DFT results

According to DFT (PBEsol), MnFeNi6 (Fm-3m) has a magnetic moment per atom of 1.22 μ_B/atom.
According to DFT (r2SCAN), LiYVO4 (P4/nmm) has a magnetic moment per atom of 0.00 μ_B/atom.
According to DFT (PBE), RuFe5Pt2 (Cmmm, no. 65) has a magnetic moment per atom of 1.67 μ_B/atom.
At the PBE+U level, Cs2KVF6 (R-3m, no. 166) shows a magnetic moment per atom of 0.20 μ_B/atom.
At the DFT (PBEsol) level, Ba2LaCu3O6 (P4/mmm, no. 123) (using the Ba2LaAg3O6 cell parameters) shows a magnetic moment per atom of 0.04 μ_B/atom.
According to WC, NiAs-type chromium antimonide (+3.6% (10-10) biaxial strain, out-of-plane dimension fixed) has a magnetic moment per atom of 1.47 μ_B/atom.
According to DFT (r2SCAN), FeZnTe2 (R3m, no. 160) (remark: not the ground state) has a magnetic moment per atom of 0.94 μ_B/atom.
According to DFT (PBE), manganese telluride (MnTe) (P63/mmc, no. 194) (pressure: 3 GPa) has a magnetic moment per atom of 1.96 μ_B/atom.
According to DFT (PBEsol), CuZn3O4 (Imm2, no. 44) has a magnetic moment per atom of 0.12 μ_B/atom.
According to DFT (PBEsol), La2FeO4 (Fmmm, no. 69) (remark: not the ground state) has a magnetic moment per atom of 0.00 μ_B/atom.
At the AM05 level, Fe2CoPt3Ni2 (Pmm2, no. 25) (+6.75% shear, axes [001] and [010]) shows a magnetic moment per atom of 1.29 μ_B/atom.
According to revPBE, FeGeSSe (Pmc21, no. 26) (remark: not the ground state) has a magnetic moment per atom of 0.91 μ_B/atom.